First-principles data

We ran r2SCAN meta-GGA on rhombohedral BaY3(BO3)4 (space group #155) and found that its Ba 5p orbital occupancy per atom is 5.9, its normalized first moment of the occupied Ba 5p projected density of states about EF is -10.20 eV, its Y 4d orbital occupancy per atom is 1.1, its normalized first moment of the occupied Y 4d projected density of states about EF is -3.10 eV, its B 2p orbital occupancy per atom is 1.0 and its normalized first moment of the occupied B 2p projected density of states about EF is -4.12 eV.
When tetragonal Ca2Rh3GaGe4 (space group #115) is calculated with r2SCAN meta-GGA, the Ge 4s orbital occupancy per atom is 1.4, the normalized first moment of the occupied Ge 4s projected density of states about EF is -9.13 eV, the Ge 4p orbital occupancy per atom is 2.9 and the normalized first moment of the occupied Ge 4p projected density of states about EF is -3.49 eV.
We ran r2SCAN meta-GGA on hexagonal Zr5ZnIn3 (space group #193) and found that its In 5p orbital occupancy per atom is 2.5 and its normalized first moment of the occupied In 5p projected density of states about EF is -1.90 eV.
We ran r2SCAN meta-GGA on YIrSi2 (space group Immm) and found that its Y 4d orbital occupancy per atom is 2.2, its normalized first moment of the occupied Y 4d projected density of states about EF is -2.97 eV, its Ir 5d orbital occupancy per atom is 8.1, its normalized first moment of the occupied Ir 5d projected density of states about EF is -3.48 eV, its Si 3p orbital occupancy per atom is 2.8 and its normalized first moment of the occupied Si 3p projected density of states about EF is -3.58 eV.
We ran r2SCAN meta-GGA on orthorhombic Mo3Cr3Ga2 (space group #25) and found that its Mo 4d orbital occupancy per atom is 5.3, its normalized first moment of the occupied Mo 4d projected density of states about EF is -2.60 eV, its Cr 3d orbital occupancy per atom is 5.0, its normalized first moment of the occupied Cr 3d projected density of states about EF is -2.13 eV, its Ga 4s orbital occupancy per atom is 1.1 and its normalized first moment of the occupied Ga 4s projected density of states about EF is -7.64 eV.
We ran r2SCAN meta-GGA on hexagonal Mg2Ni3As (space group #194) and found that its Ni 3d orbital occupancy per atom is 8.9, its normalized first moment of the occupied Ni 3d projected density of states about EF is -1.99 eV, its As 4s orbital occupancy per atom is 1.7, its normalized first moment of the occupied As 4s projected density of states about EF is -12.32 eV, its As 4p orbital occupancy per atom is 4.2 and its normalized first moment of the occupied As 4p projected density of states about EF is -5.04 eV.
We ran r2SCAN+rVV10 on tetragonal Cs2YbBrCl3 (space group #107) and found that its Br 4p orbital occupancy per atom is 5.6, its barycentre of the filled part of the Br 4p band referenced to the valence band edge Ev is -4.93 eV, its Cl 3p orbital occupancy per atom is 5.6 and its barycentre of the filled part of the Cl 3p band referenced to the valence band edge Ev is -5.92 eV.
We ran r2SCAN+U on orthorhombic Li3CrF6 (space group #33) and found that its Cr 3d orbital occupancy per atom is 3.9, its barycentre of the filled part of the Cr 3d band referenced to the valence band edge Ev is -1.97 eV, its F 2p orbital occupancy per atom is 5.7 and its barycentre of the filled part of the F 2p band referenced to the valence band edge Ev is -3.58 eV.
We ran r2SCAN meta-GGA on monoclinic Co2Rh5Ir3 (space group #12) and found that its Co 3d orbital occupancy per atom is 7.6, its normalized first moment of the occupied Co 3d projected density of states about EF is -2.72 eV, its Rh 4d orbital occupancy per atom is 8.2, its normalized first moment of the occupied Rh 4d projected density of states about EF is -3.14 eV, its Ir 5d orbital occupancy per atom is 7.8 and its normalized first moment of the occupied Ir 5d projected density of states about EF is -3.75 eV.
We ran r2SCAN meta-GGA on tetragonal RuPd4Pt5 (space group #123) and found that its Ru 4d orbital occupancy per atom is 7.1, its normalized first moment of the occupied Ru 4d projected density of states about EF is -3.19 eV, its Pd 4d orbital occupancy per atom is 9.2, its normalized first moment of the occupied Pd 4d projected density of states about EF is -2.78 eV, its Pt 5d orbital occupancy per atom is 8.9 and its normalized first moment of the occupied Pt 5d projected density of states about EF is -3.41 eV.
We ran r2SCAN+rVV10 on monoclinic C12H11ClN2O3 (space group #4) and found that its C 2p orbital occupancy per atom is 2.7, its barycentre of the filled part of the C 2p band referenced to the valence band edge Ev is -5.29 eV, its H 1s orbital occupancy per atom is 0.6, its barycentre of the filled part of the H 1s band referenced to the valence band edge Ev is -6.78 eV, its O 2p orbital occupancy per atom is 4.6 and its barycentre of the filled part of the O 2p band referenced to the valence band edge Ev is -4.38 eV.
When Tl2AgNbSe4 (space group Fddd) is calculated with r2SCAN+rVV10, the Tl 6s orbital occupancy per atom is 1.9, the barycentre of the filled part of the Tl 6s band referenced to the valence band edge Ev is -4.40 eV, the Tl 6p orbital occupancy per atom is 0.9, the Ag 4d orbital occupancy per atom is 9.7, the barycentre of the filled part of the Ag 4d band referenced to the valence band edge Ev is -3.75 eV and the Nb 4d orbital occupancy per atom is 4.0.
We ran r2SCAN meta-GGA on tetragonal Fe2Ni9Sn (space group #123) and found that its Fe 3d orbital occupancy per atom is 6.5, its normalized first moment of the occupied Fe 3d projected density of states about EF is -3.81 eV, its Ni 3d orbital occupancy per atom is 8.8, its normalized first moment of the occupied Ni 3d projected density of states about EF is -2.31 eV, its Sn 5s orbital occupancy per atom is 1.5 and its normalized first moment of the occupied Sn 5s projected density of states about EF is -8.78 eV.
We ran r2SCAN meta-GGA on tetragonal ScNi2Sn3 (space group #139) and found that its Sc 3d orbital occupancy per atom is 1.8, its normalized first moment of the occupied Sc 3d projected density of states about EF is -1.73 eV, its Ni 3d orbital occupancy per atom is 9.0, its normalized first moment of the occupied Ni 3d projected density of states about EF is -2.01 eV, its Sn 5s orbital occupancy per atom is 1.4 and its normalized first moment of the occupied Sn 5s projected density of states about EF is -7.86 eV.
When monoclinic CaAu4In5 (space group #12) is calculated with r2SCAN meta-GGA, the Au 5d orbital occupancy per atom is 9.6, the normalized first moment of the occupied Au 5d projected density of states about EF is -5.03 eV, the In 5s orbital occupancy per atom is 1.3, the normalized first moment of the occupied In 5s projected density of states about EF is -5.49 eV, the In 5p orbital occupancy per atom is 2.1 and the normalized first moment of the occupied In 5p projected density of states about EF is -3.51 eV.
We ran r2SCAN meta-GGA on rhombohedral Zr2Mn3Ir (space group #166) and found that its Zr 4d orbital occupancy per atom is 3.2, its normalized first moment of the occupied Zr 4d projected density of states about EF is -2.10 eV, its Mn 3d orbital occupancy per atom is 5.6, its normalized first moment of the occupied Mn 3d projected density of states about EF is -2.84 eV, its Ir 5d orbital occupancy per atom is 8.0 and its normalized first moment of the occupied Ir 5d projected density of states about EF is -3.34 eV.
We ran r2SCAN+rVV10 on monoclinic C2F4 (space group #14) and found that its C 2p orbital occupancy per atom is 1.8, its barycentre of the filled part of the C 2p band referenced to the valence band edge Ev is -6.14 eV, its F 2p orbital occupancy per atom is 5.2 and its barycentre of the filled part of the F 2p band referenced to the valence band edge Ev is -6.73 eV.
When BaPd5Sn3 (space group Cmcm) is calculated with r2SCAN meta-GGA, the Ba 5p orbital occupancy per atom is 6.0, the normalized first moment of the occupied Ba 5p projected density of states about EF is -13.84 eV, the Pd 4d orbital occupancy per atom is 9.4, the normalized first moment of the occupied Pd 4d projected density of states about EF is -3.06 eV, the Sn 5s orbital occupancy per atom is 1.5 and the normalized first moment of the occupied Sn 5s projected density of states about EF is -7.67 eV.
We ran r2SCAN meta-GGA on BaCrTeO6 (space group C2) and found that its Ba 5p orbital occupancy per atom is 5.9, its barycentre of the filled part of the Ba 5p band referenced to the valence band edge Ev is -10.93 eV, its Cr 3d orbital occupancy per atom is 3.9, its barycentre of the filled part of the Cr 3d band referenced to the valence band edge Ev is -2.87 eV, its Te 5s orbital occupancy per atom is 0.7 and its barycentre of the filled part of the Te 5s band referenced to the valence band edge Ev is -9.72 eV.
When Ag6AuIn (space group P-6m2) is calculated with r2SCAN meta-GGA, the In 5p orbital occupancy per atom is 2.7 and the normalized first moment of the occupied In 5p projected density of states about EF is -3.21 eV.
We ran r2SCAN meta-GGA on cubic TaMnRuSi (space group #216) and found that its Si 3p orbital occupancy per atom is 2.9 and its normalized first moment of the occupied Si 3p projected density of states about EF is -4.81 eV.
When ScMgInGa (space group Pmmm) is calculated with r2SCAN meta-GGA, the Sc 3d orbital occupancy per atom is 2.1, the normalized first moment of the occupied Sc 3d projected density of states about EF is -1.59 eV, the In 5s orbital occupancy per atom is 1.2, the normalized first moment of the occupied In 5s projected density of states about EF is -5.90 eV, the In 5p orbital occupancy per atom is 2.6 and the normalized first moment of the occupied In 5p projected density of states about EF is -2.94 eV.
We ran r2SCAN meta-GGA on monoclinic TlGaGeF6 (space group #5) and found that its Ga 4p orbital occupancy per atom is 0.6, its barycentre of the filled part of the Ga 4p band referenced to the valence band edge Ev is -4.42 eV, its Ge 4s orbital occupancy per atom is 1.7, its barycentre of the filled part of the Ge 4s band referenced to the valence band edge Ev is -3.67 eV, its Ge 4p orbital occupancy per atom is 0.9 and its barycentre of the filled part of the Ge 4p band referenced to the valence band edge Ev is -3.37 eV.
When NbNiB (space group C2/m) is calculated with r2SCAN meta-GGA, the Nb 4d orbital occupancy per atom is 4.2, the normalized first moment of the occupied Nb 4d projected density of states about EF is -2.85 eV, the Ni 3d orbital occupancy per atom is 8.7, the normalized first moment of the occupied Ni 3d projected density of states about EF is -2.37 eV, the B 2p orbital occupancy per atom is 2.6 and the normalized first moment of the occupied B 2p projected density of states about EF is -3.90 eV.
When monoclinic Y2AuGa (space group #11) is calculated with r2SCAN meta-GGA, the Y 4d orbital occupancy per atom is 1.9, the normalized first moment of the occupied Y 4d projected density of states about EF is -2.18 eV, the Au 5d orbital occupancy per atom is 9.5, the normalized first moment of the occupied Au 5d projected density of states about EF is -5.21 eV, the Ga 4s orbital occupancy per atom is 1.3 and the normalized first moment of the occupied Ga 4s projected density of states about EF is -6.20 eV.
When monoclinic C14H14Cl2N2O4 (space group #4) is calculated with r2SCAN+rVV10, the C 2p orbital occupancy per atom is 2.6, the barycentre of the filled part of the C 2p band referenced to the valence band edge Ev is -4.98 eV, the H 1s orbital occupancy per atom is 0.6, the barycentre of the filled part of the H 1s band referenced to the valence band edge Ev is -5.75 eV, the O 2p orbital occupancy per atom is 4.5 and the barycentre of the filled part of the O 2p band referenced to the valence band edge Ev is -3.82 eV.
We ran r2SCAN meta-GGA on tetragonal Sr2Pt3AuGe4 (space group #115) and found that its Ge 4p orbital occupancy per atom is 3.0 and its normalized first moment of the occupied Ge 4p projected density of states about EF is -3.53 eV.
When monoclinic Y3Pd2Ga4 (space group #12) is calculated with r2SCAN meta-GGA, the Y 4d orbital occupancy per atom is 2.0, the normalized first moment of the occupied Y 4d projected density of states about EF is -2.45 eV, the Pd 4d orbital occupancy per atom is 9.3, the normalized first moment of the occupied Pd 4d projected density of states about EF is -3.34 eV, the Ga 4s orbital occupancy per atom is 1.1 and the normalized first moment of the occupied Ga 4s projected density of states about EF is -6.59 eV.
When cubic ZnCoAl4O8 (space group #216) is calculated with r2SCAN+U, the O 2p orbital occupancy per atom is 5.2 and the barycentre of the filled part of the O 2p band referenced to the valence band edge Ev is -3.58 eV.
We ran r2SCAN+rVV10 on monoclinic TlYGeS4 (space group #11) and found that its Ge 4p orbital occupancy per atom is 2.2, its S 3p orbital occupancy per atom is 4.6 and its barycentre of the filled part of the S 3p band referenced to the valence band edge Ev is -2.06 eV.
When tetragonal La2CoAgN (space group #123) is calculated with r2SCAN meta-GGA, the La 5d orbital occupancy per atom is 2.1, the normalized first moment of the occupied La 5d projected density of states about EF is -2.23 eV, the La 4f orbital occupancy per atom is 0.2, the normalized first moment of the occupied La 4f projected density of states about EF is -2.02 eV, the Co 3d orbital occupancy per atom is 7.6 and the normalized first moment of the occupied Co 3d projected density of states about EF is -2.30 eV.
When rhombohedral Lu3Pd4 (space group #148) is calculated with r2SCAN meta-GGA, the Lu 5d orbital occupancy per atom is 2.0, the normalized first moment of the occupied Lu 5d projected density of states about EF is -2.85 eV, the Lu 4f orbital occupancy per atom is 14, the normalized first moment of the occupied Lu 4f projected density of states about EF is -5.06 eV, the Pd 4d orbital occupancy per atom is 9.3 and the normalized first moment of the occupied Pd 4d projected density of states about EF is -3.46 eV.